DFT (r2SCAN) gives CoRu3 in P-6m2 a V/N of 12.9 Å³ per atom.
r2SCAN with spin–orbit coupling gives Li2Sc(HPO4)(PO4) in P21, no. 4 a r2SCAN gap with SOC of 5.45 eV.